DFT results

BEEF-vdW on rev-vdW-DF2 geometries run on bare α-Al2O3(0001), ordered monolayer of the phosphonic acid C6H6F9O3P (R-PO(OH)2 → RPO3H* + H*, R = 1H,1H,2H,2H-perfluorohexyl, H* on a surface anion), 2.04 molecules per nm², 2 per cell (remark: this kind of calculation missed its lab check; such changes were mostly too negative; protons moved, so the layer isn't quite the equation's product; includes a rearrangement of the surface) finished: coating-induced work function change Δφ from the vacuum level shift under flat-band conditions = 0.37 eV
PBEsol run on antipolar orthorhombic (Pbca) ZrO2 with B on 6.25% of the cation sites and compensating vacancies on 1.56% of the O sites, stress-free, one quasi-random Zr30B2O63 cell (remark: not checked against measurements) finished: smallest pseudocubic lattice constant = 5.053 angstrom, intermediate pseudocubic lattice parameter = 5.059 angstrom, longest pseudocubic lattice constant = 5.230 angstrom
LAK on r2SCAN geometries run on a-InGaZnO4 model prepared by cooling at 3 K/ps, Ga atom (bonded to 4 O at 1.79 to 1.92 Å), defect-free, quenched sample 5 (remark: such values missed their lab check; a learned potential made the glass; the sign means little, as η is near 1) finished: nuclear quadrupole coupling constant C_Q of ⁷¹Ga = -25.5 MHz
B3LYP-D4/C-PCM run on second transition state of attack by aqueous HF with H3O⁺ on the GeO2 model cluster GeCl3-OGeH3 (Ge–O cleavage pathway), 3 further explicit waters, etchant at 1 mol/L, its parts already together, associative path; at this point: H transfer finished: Ge-O bond distance (bond to the leaving group) = 1.840 angstrom, absolute value of the imaginary frequency = 179 cm⁻¹
r2SCAN+rVV10 run on one Mo atom on a free-standing 1H-WSe2 sheet missing one complete WSe_6 trigonal prism (remark: not checked against measurements; the empty opening is metastable; leaving the opening costs more) finished: penetration barrier through the sheet from the landing site = 0.45 eV
r2SCAN on r2SCAN+rVV10 geometries run on V_Al at a (10-10) 180° domain wall in wurtzite AlN, the zigzag inversion boundary IDB*, charge -3, one defect per 185 Å² of wall, wall moving held flat (remark: not checked against measurements) finished: DW migration barrier, defect-free, same wall area = 6.017 eV
ωB97M-V//ωB97X-D3(BJ) run on gas-phase dissociation Si(OMe)3(O2CH)⁻ → Si(OMe)3⁻ + O2CH (remark: not checked against measurements; the ion is at best metastable) finished: reaction energy for dissociation at 0 K = 3.71 eV
r²SCAN run on amorphous In-Ga oxide (In:Ga = 3:1), O atom (bonded to 2 In and 1 Ga; 2.61 Å from the defect) at an O vacancy (charge +2; the missing O was bonded to 2 In and 2 Ga; nearest metals In at 2.2 Å, Ga at 2.4 Å, In at 2.5 Å, Ga at 2.6 Å and Ga at 3.4 Å) (remark: not checked against measurements; a learned potential made the glass; includes a lasting rearrangement of the glass; without the cell's charged background, about 0.2 eV higher per unit of positive charge; with the core hole its sign may differ) finished: O 1s BE shift (initial state only) vs. mean O BE of the defect-free film = -0.22 eV, defect-induced initial-state shift in the O 1s binding energy of the same atom = -0.06 eV
scalar-relativistic ωB97M-V run on free pair of neutral cobalt and tungsten atoms, lowest electronic state found, classical scattering by the repulsive part of the potential, by centre-of-mass energy (remark: not checked against measurements) finished: momentum-transfer cross section at 100 eV = 3.89 Å², momentum-transfer cross section at 300 eV = 2.60 Å², momentum-transfer cross section at 1000 eV = 1.54 Å², momentum-transfer cross section at 3000 eV = 0.867 Å²
LDA run on Y/Al co-doped CaTiO3 perovskite (6 Y replacing Ca and 6 Al replacing Ti per 8 f.u.), one quasi-random cell, stress-free, space group Pm, pseudocubic axes a ≤ b ≤ c, single domain at 0 K and fixed strain (remark: the same calculation in r2SCAN+rVV10 missed its lab check; the perovskite cell's tilts and polarity may come from its cation order; r2SCAN+rVV10 overestimates undoped CaTiO3's permittivity) finished: average static dielectric constant = 20.8, ε_s along a = 23.1, static ε_r along b = 20.0, static permittivity ε_c = 19.3
HISS run on H_i in a-In-Ga-Zn-O (In:Ga:Zn = 1:1:2) (remark: a learned potential made the glass; not checked against measurements; only 11 of 32 sites gave a value; in r2SCAN it would probably ionise first at some sites; a larger cell would probably lower r2SCAN's barrier at most sites) finished: σ over sites of the lowest single-hop barrier for metal-bonded H to hydroxyl, charge -1 = 0.36 eV
RPBE on rescaled r2SCAN geometries run on palladium silicide (P-62m), unsupported nanowire of diameter 0.96 nm with its axis along [0001], made, 18 atoms per repeat, as Pd12Si6 (remark: this method missed its lab check on elements' work functions) finished: workfunction ϕ = 4.32 eV